Computed values

[DFT (PBEsol)] A15 Ta₃Au [Pm-3n], Pt_{Ta} defect, sublattice concentration 1/24: DOS within ~0.4 eV of E_F = 0.972 states/eV per atom
[SevenNet-l3i5 (machine-learned potential)] BaMgCu₂ [R-3m]: Hill shear modulus = 13.73 GPa, VRH Young's modulus = 37.17 GPa, c11 = 75.02 GPa, c12 = 45.66 GPa, c13 = 23.18 GPa, c33 = 58.18 GPa
[WC] LiCu2TaSe4 [P-42m] (remark: doubtful): directional harmonic mean hole mass ⟨1/m_h*⟩⁻¹ = 0.707 m0
[DFT (r2SCAN)] Cs2Ba3Cu2Sb2S10 [P-1], Br substituting for S (site 1 of 5), 1 in 20: total spin magnetic moment of the cell = 1 μ_B, maximum spin magnetic moment on a single atom = 0.224 μ_B
[r2SCAN+SOC] Hf₇TiZn₂Ge₂C₄ [Cm], dopants on nearby sites: DOS within ~0.4 eV of E_F = 0.399 states/eV per atom
[PBEsol+DMFT] CoNiAgCu [Pmm2]: largest long-lived d-shell local moment in the paramagnetic state = 1.455 μ_B, max. d-shell μ_inst = 1.792 μ_B
[rVV10] Hf₂TaSe₃Te₃ [P3m1], Ta_{Hf}⁰ defect (next to 6 Te), 36-atom supercell: DOS within ~0.4 eV of E_F = 0.410 states/eV per atom
[SevenNet-l3i5 (machine-learned potential)] Ca₅Ga₂Al [Fmmm], Heᵢ⁰ defect, vs. pure elements, 32 atoms/cell: formation energy E_f = -0.7 eV